Computed values

rhombohedral ThCm2O5 (R-3m, no. 166) by r²SCAN -> bulk modulus 150 GPa
LuTi2B6 (P6/mmm) by r²SCAN -> bulk modulus 231 GPa
cubic TiCd (Pm-3m, no. 221), ISPIN = 1 by r²SCAN -> bulk modulus 105 GPa
rhombohedral TlNdS2 (R-3m, no. 166) by r²SCAN -> bulk modulus 46 GPa